First-principles data

LiCePu2S4 in P2/m
functional: r2SCAN
Ce 5d projected DOS at the Fermi level (states/eV per Ce atom): 0.25
Ce 4f projected DOS at the Fermi level (states/eV per Ce atom): 0.25
Pu 6d projected DOS at the Fermi level (states/eV per Pu atom): 0.17
Pu 5f projected DOS at the Fermi level (states/eV per Pu atom): 1.34
S 3p projected DOS at the Fermi level (states/eV per S atom): 0.044

orthorhombic ErPd2Ge in No. 62
functional: r2SCAN
plasma energy ħω_p: 2.39 eV
√⟨v_F²⟩: 3.68 ×10⁵ m/s
ρ0 × λ: 34.2 ×10⁻¹⁶ Ω m²
minimum plasma energy ħω_p: 2.03 eV
maximum plasma frequency: 2.87 eV
resistivity–mean free path product along the best axis: 24.4 ×10⁻¹⁶ Ω m²

monoclinic SrPtAuBi2 in No. 11
functional: r²SCAN+rVV10
EFG Vzz (Sr): 1.13 ×10²¹ V/m²
EFG asymmetry parameter η at the Sr site: 0.66
abs(CQ) for Sr: 8.31 MHz
highest ν_NQR(Sr): 1.34 MHz

orthorhombic RbLaMgTe3 in No. 63
functional: r²SCAN+rVV10
abs(CQ) for La: 28.4 MHz
highest ν_NQR(La): 6.05 MHz
EFG Vzz (Mg): -1.00 ×10²¹ V/m²
EFG asymmetry parameter η at the Mg site: 0.08
abs(CQ) for Mg: 4.79 MHz
highest ν_NQR(Mg): 1.44 MHz

tetragonal HfAgZn4 in No. 123
functional: r2SCAN
total DOS at the Fermi energy calculated with SOC: 0.33 per eV per atom

monoclinic FeBO3 in No. 14
functional: HSE06
maximum absolute local magnetic moment on Fe (atomic-sphere integration): 3.91 μ_B
expt.: FeBO3 (R-3c): ordered moment 4.7 μB (for Fe, 77 K)

rhombohedral Sc4CoCu2Zn in No. 166
functional: r2SCAN
unscreened Drude plasma frequency ħω_p: 4.03 eV
lowest unscreened intraband plasma energy over electric-field directions: 3.92 eV
position of the lowest plasmon resonance: 13.35 eV
−ε1/ε2 at 633 nm: 0.01
solar absorptivity of the opaque material: 44 %
visible light transmittance of a 10 nm film: 39 %

tetragonal Ta2Nb2Rh in No. 139
functional: r2SCAN
total DOS at the Fermi energy calculated with SOC: 0.63 per eV per atom
cohesive energy including spin-orbit coupling: 6.85 eV per atom

monoclinic C5H9NOS in No. 14
functional: r²SCAN+rVV10
energy separation between the two highest valence bands: 0.00 eV

rhombohedral Rb4TlLa3O8 in No. 166
functional: r2SCAN
E_form: -2.4 eV per atom

hexagonal Sc6WBi2 in No. 189
functional: r2SCAN
Sc 3d electron count per atom (filled states): 1.8
mean energy of the filled scandium 3d states measured from the Fermi level: -1.47 eV
W 5d electron count per atom (filled states): 5.3
mean energy of the filled tungsten 5d states measured from the Fermi level: -1.45 eV
Bi 6s electron count per atom (filled states): 1.7
mean energy of the filled bismuth 6s states measured from the Fermi level: -11.45 eV

Ba2Ge2Se5 in Pnma
functional: r²SCAN+rVV10
E_form: -1.3 eV per atom